When In2Ga3P5 [Imm2] is calculated with DFT (LDA), the computed electronic band gap is 0.87 eV. Measurements on Ga0.6In0.4P (alloy, F-43m) find an optical gap of 1.85 eV (continuous film 3-3.5 nm thick on GaP(111), ion-implanted and annealed, light absorption edge extrapolation).
We ran hybrid DFT (HSE06) on ZnCdMg2Te4 (11-20) [R3m] (4.5 Å film) and found that its mean NN distance is 2.677 Å, its film thickness (nucleus to nucleus) is 2.876 Å and its shortest interatomic distance is 2.581 Å.